DFT results

At the harmonic transition-state theory on RPBE//rev-vdW-DF2 level, the surface reaction Rh(CH2CHCH2)(CO)2_ads → Rh(CH2CHCH)(CO)2_ads + H_ads on Rh(111) with 9.9 × 10¹⁴ cm⁻² of preadsorbed H (surface cell area 1.01 nm²) (remark: the barrier may be too high, as the path starts above the reactants' lowest state; may be too fast, as any rise to the separated fragments isn't counted) shows a log10 of the forward rate constant in s⁻¹ (200 °C) of -4.4, a log10 of the forward rate constant in s⁻¹ (300 °C) of -1.6, a log10 of the forward rate constant in s⁻¹ (400 °C) of 0.4 and a log10 of the reaction probability per collision from the gas (300 °C, if the layer doesn't block it) of -9.0.
According to harmonic transition-state theory on rev-vdW-DF2, the reaction Ru(C6H6)(chd)* → Ru(C6H6)* + chd* on Ru(10-15) precovered with 5.9 CO per nm² (1.69 nm² cell, chd: 1,3-cyclohexadiene) (remark: this method missed its lab check on clean surfaces' barriers; an adsorbate's ring lies on the surface, and has nearly left its metal; the barrier may be too high, as the path starts above the reactants' lowest state; DFT didn't follow the whole path; may be too fast, as any rise to the separated fragments isn't counted) has a log10 of the forward rate constant in s⁻¹ (200 °C) of -3.6, a log10 of the forward rate constant in s⁻¹ (300 °C) of -0.7 and a log10 of the forward rate constant in s⁻¹ (400 °C) of 1.4.
According to harmonic transition-state theory on RPBE//rev-vdW-DF2, the reaction CH3CH(CH3)OH* → CH3CH(CH2)OH* + H* on Ir(111) precovered with 1.9 (EtCp) per nm² (1.61 nm² cell) (remark: may be too fast, as any rise to the separated fragments isn't counted) has a log10 of the forward rate constant in s⁻¹ (200 °C) of -1.6, a log10 of the forward rate constant in s⁻¹ (300 °C) of 0.7 and a log10 of the forward rate constant in s⁻¹ (400 °C) of 2.4.
At the harmonic transition-state theory on optB88-vdW//rev-vdW-DF2 level, the reaction [CH3][N]1[Si]2[N]([CH3])[C]12[CH3]* → cyclo[C(CH3)N(CH3)SiN(CH3)]* on Ni/Si-terminated NiSi(010) (axes b < a < c) (remark: the same calculation in rev-vdW-DF2 missed its lab check on barriers; further bonds break past the saddle) shows a log10 of the forward rate constant in s⁻¹ (200 °C) of 9.0, a log10 of the forward rate constant in s⁻¹ (300 °C) of 9.3, a log10 of the forward rate constant in s⁻¹ (400 °C) of 9.4 and a log10 of the backward rate constant in s⁻¹ (300 °C) of 13.1.
At the harmonic transition-state theory on rev-vdW-DF2 level, the reaction Ni(tmeda)Cl* + Al(CH3)2Cl2* → Ni(tmeda)(CH3)Cl* + Al(CH3)Cl2* on Al-terminated Ni2Al3(10-11) (tmeda: tetramethylethylenediamine) (remark: this method missed its lab check on barriers; the barrier may be far too high, as the path may not begin at the reactant's lowest pose; further bonds break past the saddle) shows a log10 of the forward rate constant in s⁻¹ (200 °C, per site at unit coverages) of -5.4, a log10 of the forward rate constant in s⁻¹ (300 °C, per site at unit coverages) of -2.4 and a log10 of the forward rate constant in s⁻¹ (400 °C, per site at unit coverages) of -0.3.
At the harmonic transition-state theory on RPBE//rev-vdW-DF2 level, the reaction Mo((CH3)3CN)2(N(CH3)2)2* → Mo((CH3)3CN)(N(CH3)2)2* + (CH3)3CN* on Si-terminated tetragonal MoSi2(112) precovered with 2.4 N(CH3)2 per nm² (surface cell area 1.65 nm²) (remark: the surface itself rearranges; the layer rearranges into a higher form than its reference, and a lower one may exist; may be too fast, as any rise to the separated fragments isn't counted; the reactant is unbound in this method, so this means little) shows a log10 of the forward rate constant in s⁻¹ (200 °C) of -15.6, a log10 of the forward rate constant in s⁻¹ (300 °C) of -10.8 and a log10 of the forward rate constant in s⁻¹ (400 °C) of -7.4.
At the harmonic transition-state theory on RPBE//rev-vdW-DF2 level, the surface reaction CH2N* → HCN* + H* over θ-CuAl2(101) (Al/Cu termination) shows a log10 of the forward rate constant in s⁻¹ (200 °C) of 3.6, a log10 of the forward rate constant in s⁻¹ (300 °C) of 5.3, a log10 of the forward rate constant in s⁻¹ (400 °C) of 6.5 and a log10 of the backward rate constant in s⁻¹ (300 °C, per site at unit coverages) of 7.2.
At the harmonic transition-state theory on r2SCAN+rVV10//rev-vdW-DF2 level, the reaction Al(dmap)(CH3)2* → Al(CH3)2* + dmap* on Al/Cu-terminated η2-CuAl(001) (axes b < c < a) (dmap: 1-dimethylamino-2-propoxide) (remark: the same calculation in rev-vdW-DF2 missed its lab check on barriers; the barrier may be too low, as DFT didn't follow the whole path) shows a log10 of the forward rate constant in s⁻¹ (200 °C) of 0.6, a log10 of the forward rate constant in s⁻¹ (300 °C) of 2.8, a log10 of the forward rate constant in s⁻¹ (400 °C) of 4.3, a log10 of the backward rate constant in s⁻¹ (300 °C, per site at unit coverages) of 6.0 and a log10 of the reaction probability per collision from the gas (300 °C) of 0.0.